Simulation summary

When AlGa7As4Sb4 (space group #156) is calculated with LDA, the energy of mixing from Ga2AsSb and Al2AsSb in the P3m1 structure is 6.516 meV/atom.